Calculations on free-standing 2H-MoSe$_2$ monolayer with Cu at the Mo site with r2SCAN+rVV10 (remark: such values missed their lab check) yield a double acceptor level (-/2-) above E$_v$ of 1.91 eV, a double acceptor level (-/2-) below E$_c$ of -0.34 eV and an absolute (-1/-2) transition level (vacuum level = 0) of -3.67 eV. With r²SCAN, we obtain for w-AlN:Lu with Lu at 33.3% of cation sites ((0001) film under -3% biaxial strain, one quasirandom Al$_{32}$Lu$_{16}$N$_{48}$ supercell, lowest of the unconstrained polarization-reversal paths found, 48 f.u. reversed) (remark: not checked against measurements) a barrier height for polarization switching of 42.9 meV per formula unit. With LAK on r2SCAN geometries, we obtain for a Ga atom (bonded to 5 O at 1.89 to 2.04 Å) (the higher in coupling of 2 such) in amorphous form of Ga$_2$O$_3$ (defect-free, melt-quenched sample 3) (remark: such values missed their lab check; a learned potential made the glass) a C_Q (e²qQ/h) of ⁷¹Ga of 22.6 MHz. Calculations on the reaction HfCp(NMe2)3 → Hf(C5H5)(NMe2)2* + NMe2* (HfCp(NMe2)3 = (cyclopentadienyl)tris(dimethylamido)hafnium) at a full inhibitor layer of (dimethylamino)trimethylsilane (bound by SiMe3(NMe2) → SiC5H14N* + ½ H2; 1.9 per nm²) on clean Ru(0001) surface (in-plane cell area 1.57 nm², pressure of the gas 10 Pa) with transition-state theory on optB88-vdW//r2SCAN+rVV10 (remark: not checked against measurements; from a constrained structure, not a true saddle; the inhibitors move aside, over an unknown barrier; with estimated vibrations) yield a log10 k$_{fwd}$ (k$_{fwd}$ in s⁻¹, adsorbed reactant) at 250 °C of -8.8. With r2SCAN+rVV10, we obtain for the reaction HfCl4 → HfCl3* + Cl* at a full inhibitor layer of aniline (bound by aniline → C6H6N* + ½ H2; 3.9 per nm²) on clean Cu(100) surface (1.01 nm² periodic slab model) (remark: the inhibitors move aside, over an unknown barrier) a Bader charge on the reacting Cu atom in the transition state of 0.11 e, a Bader charge on the reacting Hf atom in the transition state of 2.43 e and a Bader charge on the reacting Cl atom in the transition state of -0.62 e. Calculations on the reaction C2H5* → H* + C2H4(g) (β-hydride elimination; the group's β H atom goes to a surface P atom that is bonded to its site) at two bonded surface atoms (In-C2H5 and bare P) on otherwise clean InP(110) surface (1.47 nm² simulation cell) with r2SCAN+rVV10 (remark: the reference surface relaxed to a lower form) yield an E$_{ZPE}$(TS) − E$_{ZPE}$(initial state) of -0.18 eV and a zero-point energy correction to the reaction energy to the separated products of -0.15 eV. With PBEsol on rescaled r2SCAN geometries, we obtain for a freestanding [2$\bar{1}$$\bar{1}$0]-oriented nanowire, 1.58 nm in diameter, of MoP [P$\bar{6}$m2] (44 atoms per unit cell, composition Mo$_{22}$P$_{22}$) (remark: this method missed its lab check on elements' work functions) a Φ of 4.55 eV. With transition-state theory on rev-vdW-DF2//r2SCAN+rVV10, we obtain for the reaction O-H* + Ru(acac)3 → O-Ru(acac)2* + Hacac (Ru(acac)3 = tris(acetylacetonato)ruthenium) at a full inhibitor layer of acetic acid (bound by AcOH + OH* → C2H3O2* + H2O; 3.4 per nm²), less one molecule per cell, on amorphous SiO2 with 4.1 OH per nm² (1.45 nm² cell, gas at 10 Pa) (remark: not checked against measurements; crowded by its periodic images; from a constrained structure, not a true saddle; one patch of a glass that a learned potential made; the slab has a lower form; the top may be a constrained point on the way into the layer; with estimated vibrations) a lg(r$_{net}$ / s⁻¹) per site, competing pathways excluded, T = 150 °C of -15.4, a lg(r$_{net}$ / s⁻¹) per site, competing pathways excluded, T = 250 °C of -13.4 and a lg(r$_{net}$ / s⁻¹) per site, competing pathways excluded, T = 350 °C of -12.0. With ωB97M-V/SMD//B3LYP-D4, we obtain for the third transition state in the aqueous cleavage of the Si-Si bond of Si(SiH3)2(OH)-SiH3 (a cluster model of silicon) by F⁻ (no further explicit waters, etchant at 1 mol/L, associative path; at this point: H transfer) an IAO net charge q(Si) of the central atom of 1.11 e and a charge of the departing Si atom in the intrinsic atomic orbital basis of -0.05 e. Calculations on Sn$_{\mathrm{Ti}}$ in TiSi$_2$ [Fddd] (Δμ$_i$ ≤ 0 and vacancy E$_f$ ≥ 0 as the only bounds on the rich limits, no limits from other compounds) with RPBE on r2SCAN geometries (remark: not checked against measurements) yield a solution energy of Sn under Ti-rich conditions, relative to bulk Sn of 4.54 eV and a solution energy of Sn under Si-rich conditions, relative to bulk Sn of 2.99 eV. With LDA, we obtain for rutile TiO$_2$ (C2/c phase in a (111) film, misfit strain u$_m$ = +2%, referred to ideal rutile axes a ≤ b) (remark: the same calculation in PBEsol on the r2SCAN+rVV10 structure missed its lab check; functionals give different space groups) a high-frequency dielectric constant along a of 7.14, a bb component of the electronic dielectric tensor of 7.14 and an ε^∞_cc of 8.83. Calculations on gaseous OsF2⁺ (sextet, cation of: osmium difluoride) with ωB97M-V//ωB97X-D3(BJ) yield an E$_{el}$(quartet) − E$_{el}$(sextet) of 0.19 eV. With PBEsol, we obtain for wurtzite Al0.75Sc0.25N with Ga on 8.33% of the cation sites ((0001) film at -2% biaxial strain, one quasi-random Al32Sc12Ga4N48 cell, uniform polarization reversal through the layered hexagonal structure) (remark: the same calculation in r2SCAN+rVV10 missed its lab check; real films switch at far lower fields) an intrinsic E$_c$ from the steepest slope of the path (forward) of 33.5 MV/cm and an intrinsic E$_c$ from the steepest slope of the path (backward) of 33.0 MV/cm. Calculations on ordinary oxygen site in the vicinity of the interface of amorphous HfO$_2$ on amorphous InGa$_3$Zn$_2$O$_8$ (1.0 Å into the amorphous HfO2 from interface 1, total charge +1, reaction: O-H → H on another O, sought towards the channel's middle) with HSE06 (remark: one path at one site in one model; not checked against measurements) yield an activation barrier in the forward direction of 0.18 eV, an activation energy of the reverse reaction of 0.36 eV and a ΔE = E$_{final}$ − E$_{initial}$ of -0.18 eV. With LAK ΔSCF on r2SCAN geometries, we obtain for a Si atom (bonded to 4 O at 1.60 to 1.62 Å; 4.6 Å into the amorphous SiO2 from the electrode's outer plane) in a stack of W(110)/a-SiO$_2$/W(110) stack with 1.8 extra O atoms per nm² (remark: atoms' shifts narrowly missed their lab check; one small model of the interface; the stack has a lower, rebuilt form; the shift's zero is unsure by a few tenths of an eV; the frozen core made Si's shifts 12% too large in test molecules) a ΔBE(Si 2p) vs. the mean in amorphous SiO$_2$ at 3–5.5 Å from the metal of 0.08 eV. Calculations on an isolated Fe⁰–Rh⁰ atom pair (ΔE = E$_{pair}$ − ΣE_atom, lowest electronic state identified) with scalar-relativistic PBE0 (remark: not checked against measurements) yield a pair interaction energy at an interatomic distance of 0.25 Å of 11817.4 eV, a pair interaction energy at an interatomic distance of 0.3 Å of 7573.9 eV, a pair interaction energy at an interatomic distance of 0.35 Å of 5083.2 eV, a pair interaction energy at an interatomic distance of 0.4 Å of 3532.6 eV, a pair interaction energy at an interatomic distance of 0.45 Å of 2522.5 eV and a pair interaction energy at an interatomic distance of 0.5 Å of 1851.8 eV. Calculations on 1L-SnS (SnS-type) (with -2% strain applied biaxially, polarization flipped uniformly at constant lattice parameters) with HSE06 on r2SCAN+rVV10 geometries (remark: not checked against measurements; not at this method's own saddle) yield a switching barrier E$_b$ of 61.27 meV per 4-atom cell. With a mean-field microkinetic model on r2SCAN+rVV10//rev-vdW-DF2 (worse than guessing on published processes), we obtain for thermal ALD of RhAl on Al/Rh-terminated RhAl(110) from RhCp(CO)2, then AlH(CH3)2 (doses: 10 Pa for 2 s then 100 Pa for 10 s, with 5 s purges) (remark: this model missed its lab check; the model has no sink for the precursor's carbon, so any that stays limits growth; the cycles deposit an excess of the co-reactant's metal, with solid C favoured; the co-reactant alone keeps depositing its own metal) a net Al growth per cycle at 300 °C of 3.1 atoms/nm² and a net Rh growth per cycle at 300 °C of 0.057 atoms/nm². With a collision-limit estimate on ωB97M(2)//PBE0-D3(BJ) with Lindemann falloff, we obtain for the gas-phase reaction TaBr5 → TaBr4 + Br (remark: not checked against measurements) a lg(k$_{upper}$ / s⁻¹) at 300 °C, 100 Pa of N$_2$ of -8.0. Calculations on an isolated pair of neutral Tc and Ta atoms (lowest electronic state found, relative to the separate atoms) with scalar-relativistic PBE0 (remark: not checked against measurements) yield a pair interaction energy at an interatomic distance of 0.8 Å of 610.7 eV, a pair interaction energy at an interatomic distance of 0.9 Å of 357.0 eV and a pair interaction energy at an interatomic distance of 1 Å of 209.7 eV. With r²SCAN, we obtain for a near-interface Ga dangling bond with three N back-bonds at Al$_2$O$_3$/Al$_{0.25}$Ga$_{0.75}$N(0001) (0.9 Å into the Al0.25Ga0.75N from interface 1, the Ga face, (0001), of Al0.25Ga0.75N against Al2O3, total charge 0, reaction: Ga-H + HF → Ga-F + H2) (remark: one path at one site in one model; an end point may not be fully relaxed; the products have a lower arrangement; only H's modes are counted, with one too many at the saddle; not checked against measurements) a forward-barrier shift from zero-point motion with hydrogen of -0.052 eV, a ΔE$_{ZPE}$‡ (forward, D) of -0.037 eV, a zero-point contribution to the barrier of the back reaction with hydrogen of 0.003 eV, a zero-point energy correction to the reverse barrier for deuterium of 0.002 eV, a ΔE$_{ZPE}$ (reaction, H) of -0.055 eV and a reaction-energy shift from zero-point motion for ²H of -0.039 eV. With r2SCAN + Boltzmann transport with a constant mean free path, we obtain for LiZrSe$_2$ [P$\bar{3}$m1] (r²SCAN geometry) (remark: this method missed its lab check; the lattice has imaginary phonons at 295 K in one or more functionals; so anisotropic that a polycrystal's value can lie far from the mean) an apparent carrier density 1/(e·abs(⟨R$_H$⟩)) at 295 K of 2.30 ×10²² cm⁻³ and a Hall-effect mobility at 295 K per nm of carrier mean free path of 1.53 cm²/(V s). Calculations on Pt$_3$O$_4$ [Pm$\bar{3}$n] (r²SCAN geometry) with r²SCAN yield a ballistic-limit conductance per cross-sectional area, current crossing the (001) plane of 0.395 ×10¹⁵ S/m², a ballistic-limit conductance per cross-sectional area, current crossing the (110) plane of 0.447 ×10¹⁵ S/m² and a ballistic-limit conductance per cross-sectional area, current crossing the (111) plane of 0.483 ×10¹⁵ S/m². Calculations on a Ga atom (neighbours O at 1.85, 1.86, 1.88 and 1.90 Å; nearest metal Zn at 2.83 Å; 4.6 Å from the defect) at an O vacancy (charge +1; the missing O was bonded to 1 In and 2 Ga; nearest metals In at 2.1 Å, Ga at 2.1 Å, Ga at 2.8 Å, Ga at 3.2 Å and Ga at 3.3 Å) in amorphous In-Ga-Zn-O (In:Ga:Zn = 1:3:2) with r²SCAN (remark: a learned potential made the glass; it may ionize in a larger cell; this form is never the stable one in HSE06) yield a s-orbital spin population in the atom's PAW sphere of 0.009 electrons, an on-site p spin magnetisation within the PAW radius of 0.006 electrons and a d spin density integrated over the atom's PAW sphere of 0.002 electrons.